DFT results

Crystal; Case; Functional; Result
gas-phase ligand exchange Ni(EtCp)2 + AlCl3 → Ni(EtCp)Cl + Al(EtCp)Cl2; -; ωB97X-D3(BJ); "reacting Ni-C bond length in reactant 1 2.18 Å; Ni–C Mayer bond order in the first reactant (reacting bond) 1.85; Hirshfeld stockholder charge of the first reactant's nickel atom 0.22 e; reacting Al-Cl bond distance in reactant 2 2.07 Å; second-reactant Mayer bond order for the Al–Cl bond that undergoes reaction 1.27; charge on the aluminum centre in the second reactant by Hirshfeld partitioning 0.54 e"
product complex of the gas-phase protolysis NiCp2 + HBr → NiCpBr + CpH; in the S = 1 spin state; ωB97X-D3(BJ); "interatomic distance R(Ni-C) for the bond cleaved during the reaction 2.48 Å; Ni-C Mayer bond order (bond broken by the reaction) 0.42; interatomic distance R(H-Br) for the bond cleaved during the reaction 5.10 Å; H-Br Mayer bond order (bond broken by the reaction) 0.00; Ni–Br distance (bond formed in the reaction) 2.32 Å; MBO(Ni–Br) for the bond formed during the reaction 0.88"